At the r2SCAN level, Au migration by the vacancy mechanism in Ti2AlN (space group P63/mmc) (on Al's site, paired with a vacancy of Al) (remark: this method missed its lab check) shows an activation energy of diffusion at a fixed vacancy concentration of 0.74 eV.